Calculations on ZB InP (+3% uniaxial deformation along [001]) with PBEsol yield a crystal density of 4.737 g/cm3, a nearest-neighbor distance averaged over all atoms of 2.552 Å, a minimum distance from In to its nearest neighbors of 2.552 Å, a maximum first-shell bond length around indium of 2.552 Å and a mean strain normal to the load axis of -1.038 %. In experiments on unstrained InP (cubic, F-43m), the density is 4.81 g/cm³ (300 K). Calculations on delta-WC (+2.4% strain along the [0001] axis, no transverse cell relaxation) with PBEsol yield an intrinsic resistivity at 300 K of 12.1 μΩ-cm. In experiments on unstrained WC (WC type, P-6m2), the resistivity is 19.2 μΩ cm. Calculations on C15 CaIr2 (Fd-3m) (on the lattice of YIr2) with PBEsol yield a nearest-neighbor distance averaged over all atoms of 2.802 Å and a mean Ca-site bond distance (CN = 16) of 3.141 Å. With PBEsol, we obtain for HfTi2N3 (I4/mmm) an elastic stiffness constant C33 of 579.7 GPa, an elastic stiffness constant C44 of 146.3 GPa, a polycrystalline Poisson's ratio ν (Hill average) of 0.236, a longitudinal wave speed cL in a polycrystal of 7.828 km s⁻¹, a transverse wave speed cT in a polycrystalline solid of 4.602 km s⁻¹ and a Debye characteristic temperature from elastic data of 702.0 K.